At the DFT-PBEsol level, copper on the silver site in rhombohedral AgAl₂LiPd₄ (space group R-3m) (1 in 4) shows a substitution energy of -0.36 eV.
At the PBE+D3(BJ) level, P substituting for S (next to 3 Mo) in TaMoS4 (space group P-6m2) (1 in 36) shows a substitution energy of 1.74 eV.
According to PBE+D3(BJ), bismuth on the selenium site (site 2 of 2) in trigonal ordered AlTe₀.₂₅Se₀.₅S₀.₂₅ (space group P3m1) (1 in 8) has a substitution energy of 2.78 eV.
According to MACE-MPA-0+D3(BJ) (machine-learned potential), arsenic on the tellurium site in rhombohedral ordered CdS₀.₆Se₀.₂Te₀.₂ (space group R3m) (1 in 4) has a substitution energy of 0.81 eV.
According to DFT-PBEsol, indium on the lithium site in trigonal CaLiP (space group P31m) (1 in 9) has a substitution energy of 2.13 eV.
According to revTPSS, carbon on the nitrogen site (site 2 of 4) in alpha-N₄Si₃ (1 in 16) (remark: doubtful: it includes the strain energy of another functional's geometry) has a substitution energy of 3.15 eV.
According to DFT-PBEsol, aluminum on the germanium site (site 2 of 2) in monoclinic Ge₃N₈Zr₃ (space group C2) (1 in 6) has a substitution energy of -1.10 eV.
According to DFT-PBEsol, lead on the aluminum site (site 1 of 3) in monoclinic ordered In₀.₄Al₀.₆Sb (space group Cm) (1 in 9) (remark: doubtful: it includes the strain energy of another functional's geometry) has a substitution energy of 0.92 eV.
According to optB88-vdW, gold at a substitutional site in face-centered cubic Ag (1 in 27) (remark: doubtful: it includes the strain energy of another functional's geometry) has a substitution energy of -0.20 eV.
At the rVV10 level, scandium on the bismuth site in rhombohedral BiGe₂SbTe₅ (space group R3m) (1 in 4) shows a substitution energy of -2.20 eV.
At the DFT-PBE level, indium on the zirconium site in tetragonal ordered Ba₀.₅Sr₀.₅Hf₀.₅Zr₀.₅O₃ (space group P4/mmm) (1 in 4) (remark: doubtful: it includes the strain energy of another functional's geometry) shows a substitution energy of 7.83 eV.
According to DFT-PBE, B substituting for Ge in CaGeN2 (space group I-42d) (1 in 8) (remark: doubtful: it includes the strain energy of another functional's geometry) has a substitution energy of 0.52 eV.